AlEt3 adsorbed on β-Si3N4(0001) with 6.0 OH and 6.0 NH per nm², coverage 0.67 per nm², intact; r2SCAN+rVV10 (remark: the surface is metastable, as it has a lower form); adsorbate net charge from Bader analysis 0.05 e; adsorption-induced vacuum level shift 0.11 eV
AlN(0001) slab in which three of every four top aluminum atoms carry NH2 and the fourth carries NH3, reaction N-H* + SiMe2(NMe2)2 → N-SiMe2(NMe2)* + HNMe2 (SiMe2(NMe2)2 = bis(dimethylamino)dimethylsilane), lateral cell area 1.00 nm², under 10 Pa of gas; transition-state theory on HSE06-D3(BJ)//r2SCAN+rVV10 (remark: not checked against measurements; includes a surface proton's move; the polar slab has an unscreened field); E_A (Arrhenius) for volatile product desorption at 250 °C 0.38 eV; log10(k_des/s⁻¹) of the gaseous product at 250 °C 12.2
surface of dried amorphous SiO2, with exposed Si atoms under strain and 1.4 free OH per square nanometre, Cl atom (in Cl3Zr; bonded to Zr; one of 3 alike) of reacted ZrCl4 (split into Cl3Zr (on O) and Cl (on Si)), 0.69 nm⁻² coverage; r2SCAN+rVV10 (remark: one small patch, and a learned potential made the glass; the surface is metastable, as it has a lower form; other products may be lower); bond distance R(Cl–Zr) 2.35 angstrom; vertical distance above the highest heavy atom of the adsorbate-free surface 1.7 angstrom
transition state of the gas-phase insertion Pt(MeCp)(CH3)3 + SiH2 → Pt(SiH2CH3)(MeCp)(CH3)2, on the singlet surface; ωB97X-D3(BJ); unsigned imaginary frequency ν_i 218 1/cm; net charge of the first reactant fragment from Hirshfeld population analysis 0.18 e
the reaction RuO(CH2CHCHCH2)* → RuO* + CH2CHCHCH2* on Ru(10-15); harmonic transition-state theory on RPBE//rev-vdW-DF2 (remark: a bond is so stretched that an adsorbate may be little more than its pieces; the path may not begin at the reactant's pose; no saddle, as the path falls straight to the products); log10 of the forward rate constant in s⁻¹ at 200 °C 9.3; log10 of the forward rate constant in s⁻¹ at 300 °C 9.8; log10 of the forward rate constant in s⁻¹ at 400 °C 10.1
bare RuAl (110) substrate, C atom (bonded to 3 H and Si; one of 4 alike) of intact adsorbed SiMe4, 1.00 nm⁻² coverage; r2SCAN ΔSCF on r2SCAN+rVV10 geometries (remark: not checked against measurements); initial-state part of the C 1s shift (relative to C bonded to 3 H and Si in gaseous SiMe4, after adding the adsorbate-free surface's work function) 0.90 eV
ScRh3B (No. 221), r2SCAN-optimized geometry; DFT (r2SCAN); product of bulk resistivity and electron mean free path, ρ₀λ, for constant mean free path 12.4 ×10⁻¹⁶ Ω m²
low-density a-InGaZnO4 (ρ = 5.24 g/cm³), O atom (bonded to 3 Zn; 3.44 Å from the defect) at an O vacancy (charge +2; the missing O was bonded to 1 In, 1 Ga and 1 Zn; nearest metals In at 1.8 Å, Zn at 2.1 Å, Ga at 2.5 Å, Zn at 2.8 Å and Zn at 3.1 Å); DFT (r2SCAN) (remark: not checked against measurements; a learned potential made the glass; includes a lasting rearrangement of the glass; without the cell's charged background, about 0.2 eV higher per unit of positive charge; with the core hole its sign may differ); initial-state O 1s core-level shift (CLS) from the mean O binding energy in the defect-free film -0.20 eV; initial-state O 1s core-level shift (CLS) from the same atom's binding energy in the pristine structure 0.47 eV
gaseous PCl2, name: phosphorus dichloride; ωB97M-V//ωB97X-D3(BJ) (remark: not checked against measurements); ionisation energy (vertical) 8.68 eV; ionization energy (adiabatic) 8.50 eV; E(neutral) − E(anion) with both at the neutral equilibrium geometry 1.36 eV; EA (adiabatic) 1.62 eV; VDE of the anion 1.81 eV
antipolar o-HfO2 (Pbca), ε_xx = ε_yy = -3% referred to the polar phase's (111) plane, this phase's own lowest-energy orientation; r2SCAN+rVV10; mean Bader net atomic charge on hafnium 2.72 e; mean Bader net atomic charge on oxygen -1.36 e
a-In–Ga–Zn–O with cation ratio In:Ga:Zn = 4:2:3, In atom (bonded to 4 O at 2.04 to 2.15 Å), quenched structure 4, no defects; DFT (r2SCAN) (remark: such values missed their lab check, which had only other elements; a learned potential made the glass); C_Q (e²qQ/h) of ¹¹⁵In -212 MHz; electric field gradient asymmetry parameter 0.68
thermal atomic layer deposition of molybdenum on Mo(110) from bis(cyclopentadienyl)molybdenum dihydride with N2O as the co-reactant, doses: 10 Pa for 2 s then 100 Pa for 10 s, with 5 s purges; a mean-field microkinetic model on RPBE//rev-vdW-DF2 (worse than guessing on published processes) (remark: this model missed its lab check; the model has no sink for the precursor's carbon, so any that stays limits growth; no sign that the precursor is stable; saturation is unsure, as dense layers rebuild the surface); upper temperature limit of the ALD window (scanned from 50 to 400 °C) 400 °C